First-principles data

GGA-PBEsol predicts that a vanadium dopant on a Cd site (next to 3 Se and 1 Te) in ordered CdSe0.5Te0.5 in R3m (1 of 14 replaced) (remark: doubtful: the moment doesn't fit the electron count, so bands are partly filled on this k-mesh) has a total spin magnetic moment of the cell of 2.75 μ_B and a largest atomic spin magnetic moment of 2.195 μ_B.
GGA-PBEsol predicts that the neutral Vac_Y defect in YAlO3 in Imma (40 atoms/cell) has a total spin magnetic moment of the cell of 3 μ_B and a largest atomic spin magnetic moment of 0.440 μ_B.
GGA-PBEsol predicts that the Zn_Sc defect in ScAl3O6 in R3 (1 of 4 replaced) has a total spin magnetic moment of the cell of 1 μ_B and a largest atomic spin magnetic moment of 0.098 μ_B.
r2SCAN+rVV10 predicts that As substituting for Se in Janus SnSSe in P3m1 (11.1% As) has a total spin magnetic moment of the cell of 0.998 μ_B and a largest atomic spin magnetic moment of 0.202 μ_B.
r2SCAN meta-GGA gives the Al_Ca defect in CaMgF4 in I41md (1 of 4 replaced) (remark: doubtful) a total spin magnetic moment of the cell of 0.481 μ_B and a largest atomic spin magnetic moment of 0.061 μ_B.
GGA-PBE predicts that the N_O defect (next to 4 La) in La2Hf2O7 pyrochlore (1 of 28 replaced) has a total spin magnetic moment of the cell of 1 μ_B and a largest atomic spin magnetic moment of 0.577 μ_B.
PBE+D3(BJ) predicts that the Zn_Au defect in P-AuBr (1 of 16 replaced) (remark: doubtful) has a total spin magnetic moment of the cell of 1.002 μ_B.
r2SCAN meta-GGA predicts that Pb substituting for In in InGa2AlO6 in R3 (1 in 4) has a total spin magnetic moment of the cell of 1 μ_B and a largest atomic spin magnetic moment of 0.252 μ_B.
GGA-PBE predicts that the N_O defect (site 1 of 3) in Mg4CoO5 in R-3m (doped with 20% nitrogen) has a total spin magnetic moment of the cell of 0.000 μ_B and a largest atomic spin magnetic moment of 0.000 μ_B.
GGA-PBE predicts that Sb substituting for Mo in WMoS3Se in P3m1 (1 in 4) (remark: doubtful) has a total spin magnetic moment of the cell of 0.999 μ_B.
mBJ gives the neutral Vac_Mg defect (site 3 of 3) in ordered MgSe0.4Te0.6 in C2/m (40 atoms/cell) (remark: doubtful: the moment doesn't fit the electron count, so bands are partly filled on this k-mesh) a total spin magnetic moment of the cell of 1.087 μ_B and a largest atomic spin magnetic moment of 0.124 μ_B.
GGA-PBE predicts that the Al_Si defect in ordered MgGe0.5Si0.5O3 in R3 (1 of 4 replaced) has a total spin magnetic moment of the cell of 0.997 μ_B and a largest atomic spin magnetic moment of 0.060 μ_B.
r2SCAN meta-GGA predicts that the As_Se defect (next to 1 Mg and 3 Zn) in ordered Mg0.5Zn0.5Se in P3m1 (1 of 18 replaced) has a total spin magnetic moment of the cell of 1 μ_B and a largest atomic spin magnetic moment of 0.200 μ_B.
GGA-PBE predicts that Zn substituting for Co in Na3CoO3 in I-43m (1 in 4) has a total spin magnetic moment of the cell of 11 μ_B and a largest atomic spin magnetic moment of 2.428 μ_B.
DFT-LDA predicts that N substituting for C (next to 1 Si and 3 Ti) in TiSi2C3 in P63mc (16.7% N) (remark: doubtful) has a total spin magnetic moment of the cell of 0.428 μ_B and a largest atomic spin magnetic moment of 0.214 μ_B.
DFT-LDA gives a neutral In vacancy (site 1 of 3) in InAlN2 in P3m1 (36-atom cell) (remark: doubtful: the moment doesn't fit the electron count, so bands are partly filled on this k-mesh) a total spin magnetic moment of the cell of 2.703 μ_B and a largest atomic spin magnetic moment of 0.870 μ_B.
HSE03 gives the neutral Vac_Si defect (next to 3 Ge and 1 Si) in ordered Ge0.25Si0.75 in R3m (biaxially strained by +1% in the (0001) plane ({111} in cubic notation), cell of 52 atoms) (remark: doubtful) a total spin magnetic moment of the cell of 2 μ_B.
DFT-LDA predicts that Ge substituting for In in a sheet of BiInS3 (1 in 7) has a total spin magnetic moment of the cell of 1 μ_B and a largest atomic spin magnetic moment of 0.240 μ_B.
AM05 predicts that a neutral Sn vacancy in MoSn2 in P6222 (27-atom cell) (remark: doubtful) has a total spin magnetic moment of the cell of 0.096 μ_B.
GGA-PBE gives the C_N defect (site 3 of 5) in GaAl2B2N5 in R3m (doped with 20% carbon) (remark: doubtful) a total spin magnetic moment of the cell of 0.210 μ_B and a largest atomic spin magnetic moment of 0.100 μ_B.
GGA-PBE gives the Cd_Al defect (site 1 of 2) in β-AlF3 (1 of 6 replaced) a total spin magnetic moment of the cell of 1 μ_B and a largest atomic spin magnetic moment of 0.137 μ_B.
GGA-PBEsol predicts that Ge substituting for Al in MgZnAl4O8 in I-4m2 (1 in 8) (remark: doubtful) has a total spin magnetic moment of the cell of 0.004 μ_B and a largest atomic spin magnetic moment of 0.002 μ_B.
GGA-PBE gives the Ga_Pt defect in Na2PtO3 in Fddd (1 of 4 replaced) (remark: doubtful: the moment doesn't fit the electron count, so bands are partly filled on this k-mesh) a total spin magnetic moment of the cell of 0.756 μ_B and a largest atomic spin magnetic moment of 0.158 μ_B.
r2SCAN+D3(BJ) predicts that the Pb_Bi defect (5-fold site) in β-BiI in C2/m (1 of 12 replaced) (remark: doubtful: the moment doesn't fit the electron count, so bands are partly filled on this k-mesh) has a total spin magnetic moment of the cell of 0.526 μ_B and a largest atomic spin magnetic moment of 0.202 μ_B.